Task: estimate the LC-ωPBE-D3(BJ)/SMD//B3LYP-D4 with no outer waters result for the binding of neutral C3H4O4 to [TaO(OH)3(H2O)2] in water yielding [Ta(C3H2O4)(OH)3(H2O)] and 2 H2O (ligand, in any protonation state: malonate) (remark: not checked against measurements, and ωB97M-V/SMD's mean absolute error on binding constants is 8.1 log units).
Answer: log K value for the reaction at 25 °C 10.1

Q: What does ωB97M-V/C-PCM//B3LYP-D4 with no outer waters and a literature proton hydration energy give for the H⁺-consuming reaction of aqueous [VO2Cl(OH)]⁻ with Cl⁻ yielding [VO2Cl2]⁻ + H2O (remark: not checked against measurements, and ωB97M-V/SMD's mean absolute error on binding constants is 8.1 log units)?
A: The log K value for the reaction at 25 °C is 1.1.

Q: What does ωB97M-V/C-PCM//B3LYP-D4 with no outer waters give for [Ge(OH)5]⁻ + C4H6O6 = [Ge(C4H4O6)(OH)3(H2O)]⁻ + H2O (aqueous) (ligand, in any protonation state: L-tartrate) (remark: not checked against measurements, and ωB97M-V/SMD's mean absolute error on binding constants is 8.1 log units)?
A: The log K value for the reaction at 25 °C is 11.4.

Task: estimate the ωB97M-V/C-PCM//B3LYP-D4 with no outer waters result for the aqueous ligand substitution [WO2F2(H2O)2] + HF → [WOF3(OH)(H2O)] + H2O (remark: not checked against measurements, and ωB97M-V/SMD's mean absolute error on binding constants is 8.1 log units).
Answer: log K value for the reaction at 25 °C 3.9

Q: What does ωB97M-V/SMD//B3LYP-D4 with 12 explicit outer waters plus a DLPNO-CCSD(T) correction found without them give for the aqueous equilibrium [NbO(OH)4(H2O)]⁻ + C2H2O4 ⇌ [NbO(C2O4)(OH)2(H2O)]⁻ + 2 H2O (ligand, in any protonation state: oxalate) (remark: not checked against measurements, and ωB97M-V/SMD's mean absolute error on binding constants is 1.8 log units)?
A: The log K value for the reaction at 25 °C is 15.1.

Task: estimate the PBE0-D3(BJ)/SMD//B3LYP-D4 with no outer waters result for the aqueous ligand substitution [MoO2(OH)2(H2O)] + C6H6O2 → [MoO2(C6H5O2)(OH)(H2O)] + H2O (ligand, in any protonation state: catecholate) (remark: not checked against measurements, and ωB97M-V/SMD's mean absolute error on binding constants is 8.1 log units).
Answer: log K value for the reaction at 25 °C 0.1

Task: estimate the ωB97M-V/SMD//B3LYP-D4 with no outer waters result for [B(OH)4]⁻ + HF = [BF(OH)3]⁻ + H2O (aqueous) (remark: not checked against measurements, and ωB97M-V/SMD's mean absolute error on binding constants is 8.1 log units).
Answer: log K value for the reaction at 25 °C 10.3 and standard free energy of reaction (ΔG°_r, 25 °C) -58.7 kJ/mol

Q: What does r2SCAN-D4/SMD//B3LYP-D4 with 12 explicit outer waters give for the ligand exchange [Zr(OH)4(H2O)2] + HCO3⁻ + H⁺ → [Zr(CO3)(OH)2(H2O)3] + H2O in water (ligand, in any protonation state: carbonate) (remark: not checked against measurements, and ωB97M-V/SMD's mean absolute error on binding constants is 1.8 log units)?
A: The log K value for the reaction at 25 °C is 10.8.

Q: What does DLPNO-CCSD(T)/CBS//B3LYP-D4 plus ωB97M-V/SMD solvation with no outer waters give for the aqueous ligand substitution [Sb(OH)3] + C4H6O6 → [Sb(C4H4O6)(OH)(H2O)] + H2O (ligand, in any protonation state: L-tartrate) (remark: not checked against measurements, and ωB97M-V/SMD's mean absolute error on binding constants is 8.1 log units)?
A: The log K value for the reaction at 25 °C is 2.1.

Q: What does r2SCAN-D4/SMD//B3LYP-D4 with no outer waters give for the aqueous ligand substitution [RuF(OH)3(H2O)2] + HF → [RuF2(OH)2(H2O)2] + H2O (remark: not checked against measurements, and ωB97M-V/SMD's mean absolute error on binding constants is 8.1 log units)?
A: The log K value for the reaction at 25 °C is 4.7.

Q: What does r2SCAN-D4/SMD//B3LYP-D4 with 12 explicit outer waters give for the aqueous equilibrium [TaO(OH)4(H2O)]⁻ + HF ⇌ [TaF(OH)5]⁻ + H2O (remark: not checked against measurements, and ωB97M-V/SMD's mean absolute error on binding constants is 1.8 log units)?
A: The log K value for the reaction at 25 °C is 6.4.

Q: What does PBE0-D3(BJ)/SMD//B3LYP-D4 with no outer waters give for the aqueous ligand substitution [Hf(OH)4(H2O)2] + HF → [HfF(OH)3(H2O)2] + H2O (remark: not checked against measurements, and ωB97M-V/SMD's mean absolute error on binding constants is 8.1 log units)?
A: The log K value for the reaction at 25 °C is 12.1.

Q: What does DLPNO-CCSD(T)/CBS//B3LYP-D4 plus ωB97M-V/SMD solvation with no outer waters give for the aqueous equilibrium [Sn(OH)6]²⁻ + C3H4O4 ⇌ [Sn(C3H2O4)(OH)4]²⁻ + 2 H2O (ligand, in any protonation state: malonate) (remark: not checked against measurements, and ωB97M-V/SMD's mean absolute error on binding constants is 8.1 log units)?
A: The log K value for the reaction at 25 °C is 17.0.

Task: estimate the ωB97M-V/C-PCM//B3LYP-D4 with no outer waters result for [MoO4]2- + C4H6O5 = [MoO2(C4H3O5)(OH)]2- + H2O (aqueous) (ligand, in any protonation state: L-malate) (remark: not checked against measurements, and ωB97M-V/SMD's mean absolute error on binding constants is 8.1 log units).
Answer: log K value for the reaction at 25 °C 15.4

Task: estimate the r2SCAN-D4/SMD//B3LYP-D4 with no outer waters and a literature proton hydration energy result for the aqueous equilibrium [VOCl(OH)(H2O)3]⁺ + Cl⁻ + H⁺ ⇌ [VOCl2(H2O)3]⁺ + H2O (remark: not checked against measurements, and ωB97M-V/SMD's mean absolute error on binding constants is 8.1 log units).
Answer: log K value for the reaction at 25 °C -1.2

Q: What does ωB97M-V/C-PCM//B3LYP-D4 with no outer waters give for the aqueous equilibrium [WO2F(OH)2(H2O)]⁻ + HF ⇌ [WO2F2(OH)(H2O)]⁻ + H2O (remark: not checked against measurements, and ωB97M-V/SMD's mean absolute error on binding constants is 8.1 log units)?
A: The log K value for the reaction at 25 °C is 8.2.